HSE06 gives SrTe2 (I4/mcm, #140) a computed least direct gap of 2.05 eV.